Computed values

Q: What does GGA-PBE give for BiAsSeTe2 (R3m) (remark: doubtful: it includes the strain energy of another functional's geometry)?
A: The energy of formation is -0.14 eV/atom.

Q: What does GGA-PBE give for pyrochlore bismuth stannate (#227)?
A: The volume is 14.1 Å³/atom.